* niobium silicide (Nb<sub>6</sub>Si<sub>5</sub>) in Ibam, No. 72, (1 7 0) surface plane: r2SCAN meta-GGA work function 4.23 eV
* W2MoS6 in P3m1: HSE06 hybrid DFT calculated smallest valence-to-conduction band separation at the same k-point 1.92 eV, calculated band gap with SOC 1.26 eV
* Ti<sub>4</sub>O<sub>5</sub>F in C2, No. 5: r2SCAN meta-GGA largest atomic magnetic moment 0.25 μ_B, μ<sub>0M</sub> 0.00 T, FM stabilisation energy against the most favourable competing order -3 meV per magnetic atom
* Cs3AlBi2 in No. 14, temperature: 300: Boltzmann equation in PET-MAD, on a structure that the potential relaxed and DFT didn't off-diagonal fraction κ<sub>OD</sub>/κ<sub>L</sub> at 300 K (phonon Boltzmann transport, MLFF) 40.24 %, MLIP-BTE ratio of four-phonon to total scattering for heat-conducting modes at T = 300 K 13.9 %, Λ<sub>50</sub> at 300 K (phonon BTE, MLIP) 5.7 nm, MLIP lattice thermal conductivity in the a direction at 300 K from the phonon BTE 0.21 W/m-K, MLIP-BTE κ<sub>l</sub> ∥ b at 300 K 0.19 W/m-K, lattice thermal conductivity along the c axis at 300 K (BTE, MLIP) 0.19 W/m-K
* titania in Pbcn, No. 60: HSE06 hybrid DFT high-frequency dielectric constant 5.98, lowest optical phonon frequency at Γ 43 cm^-1, highest zone-centre vibrational frequency including the LO shift 838 cm^-1; vs experimental value: TiO2 (rutile, P42/mnm): electronic permittivity = 7.33 (low temperature)
* Gd2Fe3Ni7 in R3m, (11-20) surface: r2SCAN meta-GGA (remark: perhaps lowered by a distortion) surface formation energy 1.79 J m-2
* ilmenite magnesium metastannate: r2SCAN meta-GGA density ρ 5.62 g/cm³, energy above the convex hull of competing phases 9 meV/atom, atomisation energy per atom 5.01 eV per atom
* Cu<sub>2</sub>HgGeTeS<sub>3</sub> in Cm, No. 8: r2SCAN meta-GGA net magnetic moment μ 0.00 Bohr magnetons per atom
* Ag<sub>2</sub>BiNi<sub>2</sub>V<sub>2</sub>O<sub>8</sub>(AsO<sub>4</sub>) in Cc, No. 9: r2SCAN+U density ρ 5.95 g/cm³, energy above the convex hull of competing phases 18 meV/atom
* SrAlGeO3(BO3) in R-3: Boltzmann equation in the hybrid HSE06 relative weight of the Wigner coherence term in κ<sub>lat</sub> at 300 K (BTE with the HSE06 hybrid functional) 5.01 %, lattice thermal conductivity anisotropy κ<sub>max</sub>/κ<sub>min</sub> at 300 K (HSE06) 3.6, smallest principal value of the lattice thermal conductivity tensor at 300 K (HSE06) 2.78 W/m-K, mean phonon Γ/ω (HSE06, 300 K) 1.4 %, HSE06-BTE ⟨κ<sub>l</sub>⟩ at 300 K 7.66 W/m-K
* magnesium nickel oxide (MgNi<sub>2</sub>O<sub>4</sub>) in I4<sub>1</sub>/amd, No. 141: r2SCAN+U enthalpy of formation -1.56 eV per atom
* palladium monoselenide in P4<sub>2</sub>/m, No. 84: HSE06 hybrid DFT calculated smallest valence-to-conduction band separation at the same k-point 0.71 eV, calculated band gap with SOC 0.33 eV, density ρ 7.75 g/cm³; vs experimental value: band gap = 0.2 eV (thermal gap), density = 7.8 g/cm³
* Ca<sub>2</sub>BiSbO<sub>6</sub> in P2<sub>1</sub>/c, No. 14: HSE06 hybrid DFT calculated E<sub>gap</sub> 3.56 eV
* Ba<sub>4</sub>PbBi<sub>2</sub>HfO<sub>12</sub> in R-3, No. 148: r2SCAN meta-GGA net magnetic moment μ 0.00 Bohr magnetons per atom
* Ba<sub>8</sub>CuZnGa<sub>2</sub>N<sub>8</sub> in P-1, No. 2: optB86b-vdW net magnetic moment μ 0.00 Bohr magnetons per atom
* Ag-Cd compound AgCd<sub>3</sub> in P-6m2, No. 187: r2SCAN meta-GGA atomic volume 20.1 Å³ per atom
* Ti3SnO8 in Immm: B3LYP atomic volume 11.0 Å³ per atom
* LiCaTa<sub>2</sub>O<sub>4</sub>F in P-6c2, No. 188: HSE06 hybrid DFT calculated E<sub>gap</sub> 2.55 eV
* thallium cadmium tin sulfide (Tl<sub>2</sub>CdSnS<sub>4</sub>) in I-42m, No. 121: r2SCAN meta-GGA enthalpy of formation -0.58 eV per atom
* Ag<sub>2</sub>Mg<sub>5</sub>Cd<sub>3</sub>I<sub>12</sub>Br<sub>6</sub> in P321, No. 150, temperature: 300: PET-OMAD, anharmonic (SCPH), on a structure that the potential relaxed and DFT didn't static frequency of the softest supercell mode at 300 K from SCPH with an MLIP 12 cm^-1, static frequency of the softest cell-doubling mode at 300 K (SCPH, machine-learned potential) 12 cm^-1, static frequency of the lowest-lying zone-centre optic mode, provided it is polar, at 300 K by SCPH with a machine-learning interatomic potential 22 cm^-1, SCPH anharmonicity parameter σ at T = 300 K with quantum nuclear motion, using a machine-learning interatomic potential 0.41, vibrational free energy at 300 K from SCPH with a machine-learned potential -68.7 meV/atom, dynamical stabilization temperature (SCPH, machine-learned potential) 0.0 K
* Ti6AuIn in Pm-3: r2SCAN meta-GGA density ρ 7.24 g/cm³, energy above the convex hull of competing phases 15 meV/atom, atomisation energy per atom 4.52 eV per atom, DOS at the Fermi level 0.93 per eV per atom
* Ta2IrAl3 in P63/mmc, (21-30) surface: DFT (PBEsol) work function 4.08 eV
* Ti<sub>6</sub>Sb<sub>2</sub>N in P-3m1, No. 164: r2SCAN meta-GGA (remark: the magnetic order is undecided) net magnetic moment μ 0.04 Bohr magnetons per atom
* cesium titanium niobium oxide (CsTiNbO<sub>5</sub>) in Pnma, No. 62: HSE06+D3 atomic volume 14.9 Å³ per atom